1. Nb3Ru (Fm-3m), neutral C interstitial, 32-atom cell: r²SCAN+rVV10 density of states within about 0.4 eV of the Fermi level 0.572 states/eV per atom